Calculated properties

A C atom (in C10H9Ru; bonded to 2 C and Ru, and to Pt of the surface) of the adsorbed product of the step RuCp2 → C10H9Ru* + H* (RuCp2 dissociates at a C-H bond of a ring) on p(2×2)-O/Pt(111) (0.25 ML, fcc hollow) (adsorption density 0.94 nm⁻²) was studied in PBEsol ΔSCF on r²SCAN+rVV10 geometries (remark: its lab check passed, but had no case like this; the program warned about the relaxation's electronic state; the product may have lower forms), where its C 1s BE (vs. E<sub>F</sub>, one-point calibration to experiment) equals 284.49 eV.

H_i near the o-HfO<sub>2</sub>(100)/a-Al<sub>2</sub>O<sub>3</sub> interface (6.3 Å into orthorhombic HfO<sub>2</sub> from interface 2, bonded to 1 O in charge state +1 and to 2 Hf in charge state -1) was studied in r²SCAN (remark: one site in one model; a metastable level in HSE06; the H stays a proton, with its electrons on the stack's own atoms; its depth differs with its charge; the same calculation in HSE06 missed its lab check), where its (+1/0) charge transition level above the VBM of orthorhombic HfO<sub>2</sub> equals 4.75 eV.

Within PBEsol on rescaled r²SCAN geometries, an extra Br atom in amorphous WSi2 (in one cell, at the highest saddle of the easiest endless path, with nearby atoms Si 2.40, W 2.48, Si 2.50, Si 2.57, Si 2.72 Å away, without zero-point energy) (remark: not checked against measurements; for H in metallic glasses such barriers are mostly above the measured ones; a learned potential made the glass) is found to have an energy barrier to permeation per permeating atom measured from gas-phase Br<sub>2</sub> of 4.93 eV.

Within PBEsol, molybdenum replacing aluminum at the 60-degree (1/2)⟨110⟩ dislocation in aluminium (Fm-3m, No. 225) (b = 1/2⟨110⟩, ξ ∥ ⟨110⟩, (111) glide plane, defect repeated periodically every 8.5 Å along the line) is found to have a d<sub>NN</sub>(Mo) at the dislocation core of 2.67 angstrom, a Löwdin charge on Mo at the dislocation core of 0.12 e, a separation between the most favourable binding site and the centre of the dislocation core of 1.0 angstrom and a Voronoi excess volume of its most favourable core site before segregation of -1.8 %.

adsorbed NH<sub>2</sub> on Ir(111) with preadsorbed CH<sub>2</sub>CHCH<sub>2</sub> at 1.9 per nm² (surface cell area 1.03 nm²) was studied in optB88-vdW//rev-vdW-DF2 (remark: the same calculation in rev-vdW-DF2 missed its lab check on clean surfaces), where its energy of formation from NH<sub>3</sub>(g) and H<sub>2</sub>(g) equals -0.29 eV and its ΔE<sub>ads</sub> relative to the clean surface (positive = weaker adsorption) equals 0.18 eV.

Bi on Hf's site in HfSiO4 (I41/amd) (charge +1, atom: Si with 4 O at 1.61 to 1.64 Å, 3.0 Å from the defect) was studied in HSE06 ΔSCF on r²SCAN geometries (remark: such values missed their lab check; the frozen core may make Si's shifts 10 to 20% too large), where its binding-energy shift of the Si 2p photoemission peak from its position in the defect-free material equals 0.47 eV.

Within PBEsol, the band of the Si-O stretch of OH bonded to Si (the 3rd highest in wavenumber of 3 such; one mode per cell) at the reacting site before the step O-H* + O-SiMe2(NMe2)* → (O)2SiMe2* + HNMe2 (earlier: SiMe2(NMe2)2 binds at O-H and loses NMe2 as HNMe2) on a-SiO<sub>2</sub> terminated by OH at an areal density of 4.1 nm⁻² (cell area 1.5 nm²) (remark: not checked against measurements; one small patch, and a learned potential made the glass; rough, from few k-points) is found to have an in-plane infrared intensity I<sub>x</sub> + I<sub>y</sub> per cell of 370 km/mol.

The etch step *Al + *OH + HF(g) + HF(g) → *Al-F + HF(g) + H2O(g) (HF turning OH into H2O, with a second HF as the proton's relay) on hydroxylated alpha-phase Al<sub>2</sub>O<sub>3</sub>(1-102) carrying 4.1 on-top OH and 4.1 bridging OH per nm² (1.22 nm² surface cell) was studied in transition-state theory on RPBE//r²SCAN+rVV10 (remark: not checked against measurements; a higher saddle may lie on the way; a lower path may exist; the products lie above the transition state; the saddle covers only a later part of the step), where its log₁₀ k at 25 °C (barrier crossing from the start of the path, k in s⁻¹) equals 5.1, its log₁₀ k at 250 °C (barrier crossing from the start of the path, k in s⁻¹) equals 8.6 and its log₁₀ k at 600 °C (barrier crossing from the start of the path, k in s⁻¹) equals 10.5.

Within harmonic transition-state theory on rev-vdW-DF2, the reaction SiHCl3* → SiCl3* + H* on Si-terminated NbSi2(10-12) precovered with 9.1 Cl per nm² (1.53 nm² cell) (remark: this method missed its lab check on clean surfaces' barriers; the surface itself rearranges; the layer rearranges into a lower form than its reference; an adsorbed state may be short-lived; the layer has a lower arrangement that the search missed; counts from the reactant's rearranged layer; the top may be too high, as its layer is in a higher form than the reactant's; the search may have missed a lower arrangement of the layer; may include a further rebuilding of the surface; may be too fast, as any rise to the separated fragments isn't counted) is found to have a log10 of the forward rate constant in s⁻¹ at 200 °C of -5.5, a log10 of the forward rate constant in s⁻¹ at 300 °C of -2.4 and a log10 of the forward rate constant in s⁻¹ at 400 °C of -0.2.

Within HISS, the S-Ge pair (S<sub>C</sub>–Ge<sub>Si</sub>) in 4H-carborundum (hh configuration (C at an h site, Si at an h site), magnetic moment 1 μB in charge state +1 and 0 μB in charge state 0) (remark: the pair isn't bound at some charges; such barriers missed their lab check, and real ones can be far lower) is found to have a Marcus barrier for conduction-band electron capture by the +1 charge state of 0.00 eV.

Vacancy-mediated Ge diffusion in ScAl (Pm-3m, No. 221) (Al-site substitutional–vacancy pair, vacancy also on the Al site) was studied in r²SCAN (remark: not checked against measurements; the whole cell distorts, so it may depend on the cell's size; an upper bound; activation energies built on it missed their lab check), where its migration energy for three-dimensional diffusion equals 2.81 eV and its peak energy of the highest impurity–vacancy exchange step, measured from the most strongly bound impurity–vacancy pair equals 2.16 eV.

Within r²SCAN on HSE06 geometries, the N-Li pair (N<sub>O</sub>–Li<sub>Mg</sub>) in magnesia (charge -1, spin 1/2, about C4v symmetry, nucleus: N with 5 Mg at 2.10 to 2.14 Å and 1 Li at 2.23 Å, part of the defect and with the most spin) (remark: in a test radical the isotropic part was over 25% off the all-electron value) is found to have an isotropic hyperfine parameter A<sub>iso</sub> of ¹⁴N of 37.3 MHz and a nitrogen-14 anisotropic hyperfine parameter (A∥ − a)/2 of 36.3 MHz.

gaseous WF3(NH2) (name: amidotrifluorotungsten) was studied in binary-encounter-Bethe (BEB) theory on G0W0 levels//ωB97X-D3(BJ) (remark: not checked against measurements), where its maximum total electron ionization cross section σ<sub>max</sub> equals 10.9 Å² and its electron ionization (EI) cross-section peak energy equals 95 eV.

Within PBEsol, an ordered alloy with S on 1 of 16 Ru sites in Ru (P63/mmc) (neutral Ru15S cell of symmetry Pm, in tension along [0001], other stresses relaxed) (remark: the cell distorts with no load, and only one orientation of that was followed) is found to have a true stress in tension at 9.7% strain of 31.0 GPa, a true stress in tension at 10% strain of 28.1 GPa, a true stress in tension at 10.3% strain of 27.9 GPa, a true stress in tension at 10.6% strain of 28.0 GPa, a true stress in tension at 11.2% strain of 27.8 GPa and a true stress in tension at 12.5% strain of 27.8 GPa.

ZrO<sub>2</sub>:Sr (Pca2₁, 6.25% cation-site substitution, 3.12% of O sites vacant for charge balance) (0% biaxially strained (111) film, disorder represented by a single Zr<sub>30</sub>Sr<sub>2</sub>O<sub>62</sub> SQS, concerted polarization flip via Pbcm as the oxygens pass between cations from one side of their plane to the other) was studied in r²SCAN+rVV10, where its mean distance moved by the anions relative to the cations equals 0.691 angstrom and its path-averaged Z* per anion equals -2.00 e.

Within B3LYP-D4/C-PCM, the aqueous cleavage of the Si-O bond of SiF3-OSi(OH)F2 (a cluster model of SiO2) by water (helped by H3PO4) (3 further explicit waters, etchant at 1 mol/L, associative path) (remark: this method missed its lab check; a lower path may exist) is found to have a Gibbs free energy rise ΔG (25 °C, between the two barrier-defining points of ωB97M-V) of 52.4 kJ mol⁻¹.